[r2SCAN meta-GGA] orthorhombic Pt2HfSn [Cmcm]: Pt 5d PDOS at EF (states/eV/Pt atom) = 0.22, Hf 5d PDOS at EF (states/eV/Hf atom) = 0.55, Sn 5s PDOS at EF (states/eV/Sn atom) = 0.063, Sn 5p PDOS at EF (states/eV/Sn atom) = 0.33
[r2SCAN meta-GGA] La2MgPt4Zn3 [P-4m2]: La 5d PDOS at EF (states/eV/La atom) = 0.74, La 4f PDOS at EF (states/eV/La atom) = 0.094, Pt 5d PDOS at EF (states/eV/Pt atom) = 0.16, Zn 3d PDOS at EF (states/eV/Zn atom) = 0.009
[r2SCAN meta-GGA] rhombohedral Ba2Ni9B6 [R-3c]: Ba 5d PDOS at EF (states/eV/Ba atom) = 0.079, Ni 3d PDOS at EF (states/eV/Ni atom) = 0.42, B 2p PDOS at EF (states/eV/B atom) = 0.30
[r²SCAN+rVV10] hexagonal KCe2Se3 [P63/mmc]: Ce 5d PDOS at EF (states/eV/Ce atom) = 0.59, Ce 4f PDOS at EF (states/eV/Ce atom) = 0.46, Se 4p PDOS at EF (states/eV/Se atom) = 0.043
[r2SCAN meta-GGA] monoclinic WNi4P16 [C2/c]: W 5d PDOS at EF (states/eV/W atom) = 0.39, Ni 3d PDOS at EF (states/eV/Ni atom) = 0.62, P 3p PDOS at EF (states/eV/P atom) = 0.23
[r2SCAN meta-GGA] orthorhombic PtAg5Zn6 [Immm]: Pt 5d PDOS at EF (states/eV/Pt atom) = 0.22, Ag 4d PDOS at EF (states/eV/Ag atom) = 0.036, Zn 3d PDOS at EF (states/eV/Zn atom) = 0.005
[r2SCAN meta-GGA] monoclinic Er2Rh3Ge5 [C2/c]: Er 5d PDOS at EF (states/eV/Er atom) = 0.43, Rh 4d PDOS at EF (states/eV/Rh atom) = 0.63, Ge 4s PDOS at EF (states/eV/Ge atom) = 0.043, Ge 4p PDOS at EF (states/eV/Ge atom) = 0.24
[r2SCAN meta-GGA] monoclinic Mg5ScS6 [C2/m]: Sc 3d PDOS at EF (states/eV/Sc atom) = 0.91, S 3p PDOS at EF (states/eV/S atom) = 0.011